Simulation summary

## InGaSSe [R3m], -3% biaxial strain in the (0001) plane, other dimensions held
vdW-DF-cx results
calculated bandgap energy: 0.96 eV

## Mn4Pd3Pt [P4/mmm]
GGA-PBEsol results
remark: not the ground state
calculated bandgap energy: 0.00 eV

## Sr3CdS4 [Pm-3m]
AM05 results
calculated bandgap energy: 0.00 eV

## SrVF6 [R-3m], +2% biaxial strain in the (11-20) plane
HSE06 hybrid DFT results
remark: doubtful: the cells may differ in a second way, such as a distortion that only some of them made, so their differences needn't come from the stated change
calculated bandgap energy: 3.31 eV

## InGaAl2Sb4 [P-42m]
GW (G0W0 from r2SCAN) results
calculated bandgap energy: 0.98 eV

## Hf2ZrSnSe8 [P3m1], +3.6% shear strain between [11-20] and [0001]
HSE06+D3(BJ) results
calculated bandgap energy: 1.01 eV

## YScAl2N4 [P2/m]
GW (G0W0 from r2SCAN) results
calculated bandgap energy: 1.57 eV

## GeCl3 [R-3]
HSE06+D3 results
calculated bandgap energy: 4.88 eV

## La2NbVO8 [I-4m2]
HSE06 hybrid DFT results
calculated bandgap energy: 4.97 eV

## Ca2ZnO3 [Cc]
r2SCAN+D4 results
calculated bandgap energy: 3.01 eV

## ordered SnS0.2Te0.8 [C2/m]
optB88-vdW results
calculated bandgap energy: 0.00 eV

## Mo4AlC2As [P-6m2], on the lattice of Nb4AlC2As
HISS+SOC results
calculated bandgap energy: 0.00 eV